First-principles data

1. As vacancy near the Al₂O₃/GaAs(001) interface with As termination, at 0.7 Å into GaAs off interface 1, the As-terminated GaAs (001) upper face bordering Al₂O₃, with bonds to 2 Al and 2 Ga: TASK (remark: one site in one model; includes a wider rearrangement of the stack; the defect moves or rebonds away from this site; the carrier is trapped on other atoms nearby; the same calculation in HSE06 missed its lab check) Et − Ev (-1/-2), GaAs 1.48 eV